DFT results

| Formula | Symmetry | System | Theory | Result |
|---|---|---|---|---|
| monoclinic Cd4SSe2Te | Cm | -3% uniaxial deformation along [010], cell otherwise fixed | DFT (PBE) | mean nearest-neighbor separation 2.620 Å; shortest Se–X distance (X in the first shell) 2.652 Å; longest Se–neighbour distance in the first coordination sphere 2.681 Å |
| tetragonal Ta3VS10 (tantalum vanadium sulfide) | P4mm | - | DFT (PBE) | length of lattice vector a 6.414 Å; lattice parameter c 11.34 Å; theoretical density 3.254 g cm⁻³; mean nearest-neighbor separation 2.294 Å; shortest Ta–X distance (X in the first shell) 2.231 Å; longest Ta–neighbour distance in the first coordination sphere 2.364 Å |